Computed values

At the PBEsol level, monoclinic Cs5K3S2Se2 (Cm, no. 8) (+2.4% uniaxial strain along [100]) shows a minimum optical phonon frequency ω_min at the Γ point (imaginary modes negative) of 35.17 cm⁻¹, a direction-averaged optical dielectric constant of 3.543 and a static refractive index n(0) averaged over directions of 1.882.
According to PBEsol, cubic KAg3ZrSe4 (P-43m, no. 215) (-0.8% uniaxial strain along [110]) has a minimum optical phonon frequency ω_min at the Γ point (imaginary modes negative) of 41.56 cm⁻¹.
According to r2SCAN, orthorhombic InGaB2N4 (Amm2, no. 38) has a minimum optical phonon frequency ω_min at the Γ point (imaginary modes negative) of 123.0 cm⁻¹.
At the PBEsol level, AsGa3N4 (R3m) (on the lattice of InGa3N4) shows a minimum optical phonon frequency ω_min at the Γ point (imaginary modes negative) of -63.89 cm⁻¹.